Calculated properties

Formula  Space group  Case  Theory  Remark  Substitution energy E_sub [eV]
Ge3Si  P3m1  Bi substituting for Si (site 1 of 4), 1 in 12  r²SCAN+rVV10  doubtful: it includes the strain energy of another functional's geometry  1.34
tetragonal Ti3Mo2Ni  P4/mmm  point defect Cr_Mo, 1/8 substitution  DFT-HSE06  doubtful: it includes the strain energy of another functional's geometry  -0.17